Simulation summary

| compound | space group | functional | color coordinate L* | CIELAB a* | colour coordinate b* | chroma in the CIE L*a*b* colour space |
|---|---|---|---|---|---|---|
| LaNi$_{3}$AuGa | P2/m | r2SCAN | 82 | -1 | 6 | 6 |
| ScCo$_{2}$NiC | P4/mmm | r2SCAN | 73 | 0.00 | 1 | 1 |
| La$_{3}$Rh$_{2}$PtIn$_{3}$ | P-62m | r2SCAN | 77 | -2 | 1 | 3 |
| HgCd$_{2}$In$_{2}$Br$_{6}$ | P2/m | r2SCAN+rVV10 | 48 | 16 | -4 | 17 |
| Pd$_{5}$AgAs | P4/mmm | r2SCAN | 79 | 1 | 2 | 2 |
| BiCu2Se3 | C2/m | r2SCAN+rVV10 | 68 | -1 | -3 | 3 |
| BaCuZnGa | R3m | r2SCAN | 79 | -4 | 20 | 21 |
| Ti$_{6}$Au$_{2}$ON | Fm-3m | r2SCAN | 80 | -7 | 7 | 10 |